DFT results

GGA-PBEsol run on ScPd2Cu (P4/mmm), Ag dopant on a Cu site (Ag_Cu), site fraction 1/8 finished: DOS within ~0.4 eV of EF = 0.408 states/eV per atom
HSE06 hybrid DFT run on Sr2Rh5Zn5 (Pmmm), Eu dopant on a Sr site (Eu_Sr) (next to 12 Rh and 6 Zn), site fraction 1/4 finished: DOS within ~0.4 eV of EF = 0.379 states/eV per atom, degree of spin polarisation around EF = 9.27 %, total magnetization of the cell = 6.963 μ_B, maximum spin magnetic moment on a single atom = 6.903 μ_B
HSE06 hybrid DFT run on CaYPd4Al2 (P-6m2), La dopant on an Y site (La_Y), site fraction 1/4 finished: DOS within ~0.4 eV of EF = 0.423 states/eV per atom
N12 run on Ge5Si2C (Pm), Al dopant on a Ge site (Al_Ge) (site 4 of 5), 2.5% Al-doped finished: DOS within ~0.4 eV of EF = 0.128 states/eV per atom
HISS run on Ta2V3Ni (R-3m), neutral Ta vacancy (Vac_Ta), 24-atom simulation cell finished: DOS within ~0.4 eV of EF = 0.697 states/eV per atom
r2SCAN meta-GGA run on CuMo7N8 (P3m1), dopants far apart finished: DOS within ~0.4 eV of EF = 0.424 states/eV per atom, pair association energy (negative favors association) = 0.173 eV
r2SCAN+rVV10 run on cubic Laves phase NbCr2, Ge dopant on a Cr site (Ge_Cr), site fraction 1/16 finished: DOS within ~0.4 eV of EF = 0.899 states/eV per atom
GGA-PBEsol run on TiW2 (I4/mmm), neutral O interstitial, 27-atom cell finished: DOS within ~0.4 eV of EF = 0.752 states/eV per atom
WC run on Ti2CoCu2 (I4/mmm) finished: DOS within ~0.4 eV of EF = 1.011 states/eV per atom
MVS run on TiV2 (Fd-3m), Nb dopant on a Ti site (Nb_Ti), site fraction 1/8 finished: DOS within ~0.4 eV of EF = 2.101 states/eV per atom
optB86b-vdW run on Pd6AlIn (Fm-3m) finished: DOS within ~0.4 eV of EF = 0.763 states/eV per atom
r2SCAN+SOC run on W2MoSi5C8 (R3m) finished: DOS within ~0.4 eV of EF = 0.308 states/eV per atom
r2SCAN meta-GGA run on Sc6MnAs2 (P-62m), neutral interstitial O atom (O_i), 27-atom simulation cell finished: DOS within ~0.4 eV of EF = 0.714 states/eV per atom
MS-PBEl run on MgAg2Zn6 (C2/m) finished: DOS within ~0.4 eV of EF = 0.258 states/eV per atom
r2SCAN-L run on CaMgNiGe2 (I-4m2) finished: DOS within ~0.4 eV of EF = 0.498 states/eV per atom
GGA-PBEsol run on NbS (P-3m1), Ti dopant on a Nb site (Ti_Nb), site fraction 1/18 finished: DOS within ~0.4 eV of EF = 0.608 states/eV per atom
HSE12s run on ordered LaRh2Ge1.5Si0.5 (P-4m2) finished: DOS within ~0.4 eV of EF = 0.467 states/eV per atom
SCAN+rVV10 run on SnAsTe3, two-dimensional crystal finished: DOS within ~0.4 eV of EF = 0.432 states/eV per atom
r2SCAN+rVV10 run on Rh2CuGe (Fm-3m) finished: DOS within ~0.4 eV of EF = 0.400 states/eV per atom
DFT-LDA run on CuCr2Se4 (I4_1/amd), Bi dopant on a Cu site (Bi_Cu), site fraction 1/4 finished: DOS within ~0.4 eV of EF = 0.312 states/eV per atom, degree of spin polarisation around EF = 76.52 %, total magnetization of the cell = 22.04 μ_B, maximum spin magnetic moment on a single atom = 3.183 μ_B
HSE06 hybrid DFT run on Zr2Al3 (Fdd2) finished: DOS within ~0.4 eV of EF = 0.419 states/eV per atom
GGA-PBEsol run on Ni3B (Cmcm) finished: DOS within ~0.4 eV of EF = 0.851 states/eV per atom
DFT-LDA run on Sc2GeN (R-3m), neutral Ge vacancy (V_Ge), 28-atom simulation cell finished: DOS within ~0.4 eV of EF = 0.399 states/eV per atom
r2SCAN meta-GGA run on TiNbAl2 (I-4m2), Hg dopant on an Al site (Hg_Al) (site 1 of 2), site fraction 1/18 finished: DOS within ~0.4 eV of EF = 0.603 states/eV per atom